Calculated properties

Crystal	Symmetry	System	Functional	Remark	Result
tBuNH2 adsorbed on amorphous SiO2 with 4.1 OH per nm²	-	coverage 0.69 per nm², intact	r²SCAN+rVV10	one small patch, and a learned potential made the glass; the surface is metastable, as it has a lower form; at best metastable, as a reacted form is lower in r2SCAN+rVV10	substrate deformation energy E_def,sub 0.48 eV; deformation energy of the adsorbate 0.02 eV; interaction energy of the deformed adsorbate and surface -1.74 eV; adsorption energy contribution from nonlocal vdW correlation -0.33 eV
gaseous Zr(OiPr)	-	name: isopropoxozirconium	ωB97M-V//ωB97X-D3(BJ)	-	E(cation//cation) − E(cation//neutral) -0.06 eV; energy of the optimised anion relative to the vertically formed anion -0.11 eV
titanium(III) nitride	No. 225	interstitial B (B_{i}) diffusion	PBEsol on rescaled r²SCAN geometries	not checked against measurements	activation barrier for 3D migration neglecting zero-point vibrational energy 1.29 eV; energy barrier to diffusion in 3D with zero-point vibrational energy from r2SCAN 1.30 eV
an isolated pair of neutral Y and Tl atoms	-	lowest electronic state found, spin-unrestricted	scalar-relativistic r²SCAN	-	spin-squared expectation value ⟨S²⟩ at 2.4 Å 2.49; spin-squared expectation value ⟨S²⟩ at 2.6 Å 2.44